Calculated properties

formula & symmetry & theory & average electron effective mass [m_0] \\
\hline
Hf3ZrO8 & P-42m & r²SCAN & 0.94 \\